Simulation summary

Calculations on the nearest metal to an H on metal at an O vacancy holding one H (charge -1; with two electrons trapped on metals) in a-InGaZnO4 (cooling rate 270 K/ps) with r²SCAN ΔSCF (remark: not checked against measurements; a learned potential made the glass; most sites may ionize in a larger cell; some sites aren't minima in HSE06; some sites include a lasting rearrangement of the glass; most sites are probably less stable than at charge +1) yield a Ga 2p binding energy shift scatter (1σ, 14 sites where the selected atom is Ga) of 0.22 eV.